Within r2SCAN molecular dynamics, one impact of a neutral 25 eV Ar atom on hydroxylated α-cristobalite SiO2(101) surface (4.9 ≡Si–OH per nm²) with HF added at 2.5 per nm² (normal impact, in-plane distance from the aim point 1.30 Å for O (depth 1.1 Å) and 0.26 Å for Si (depth 2.1 Å), sample at 0 K, depths referenced to the topmost host atom, negative outward) (remark: one trajectory, not a mean) is found to have a distance from the projectile to the nearest atom at 38.7 fs of 1.82 Å, a distance from the projectile to the nearest atom at 44.7 fs of 1.64 Å, a distance from the projectile to the nearest atom at 80.7 fs of 2.29 Å, a distance from the projectile to the nearest atom at 101.7 fs of 2.72 Å, a distance from the projectile to the nearest atom at 121.2 fs of 2.83 Å and a distance from the projectile to the nearest atom at 160.2 fs of 3.40 Å.
Within r2SCAN+rVV10, the band of the O-H stretch of weakly hydrogen-bonded OH bonded to three Zn (one mode per cell) at the reacting site after the step O-H* + SiMe3(NMe2) → O-SiMe3* + HNMe2 on hydroxylated wurtzite ZnO(0001), with 5.6 bridging OH per nm² (1.1 nm² cell) (remark: not checked against measurements; the slab has an unscreened polarization field; the product may have lower forms) is found to have an infrared intensity per cell for polarization perpendicular to the surface of 13 km/mol.
a shorted capacitor of polar (Pca21) Hf0.5Zr0.5O2 (001) between W(110) electrodes (8 cation planes thick, ordered alloy, bcc W strained to fit the film, abrupt single-domain model, polarization counted from cubic fluorite, with Ta in place of the metal of the electrode's first plane at its top interface) was studied in LDA on r2SCAN+rVV10 geometries (remark: not checked against measurements; such voltages were far off in lab checks, mostly with the wrong sign), where its built-in voltage V_bi (top minus bottom electron barrier, D = 0) equals -0.30 V.
An O atom (bonded to 2 In and 2 Ga; 3.95 Å from the defect) at interstitial H (charge -1; as a hydroxyl; nearest metals Ga at 2.4 Å, In at 2.6 Å, Ga at 2.7 Å, Ga at 2.8 Å and Ga at 3.1 Å) in amorphous In-Ga oxide (In:Ga = 1:2) was studied in r2SCAN (remark: not checked against measurements; a learned potential made the glass; metals trap two of the electrons, and in HSE06 such forms are almost never as stable as charge +1; includes a lasting rearrangement of the glass; without the cell's charged background, about 0.2 eV higher per unit of positive charge; with the core hole its sign may differ), where its initial-state ΔBE(O 1s) vs. the O mean in the defect-free film equals -0.63 eV and its change in the atom's initial-state O 1s binding energy on introducing the defect equals -0.07 eV.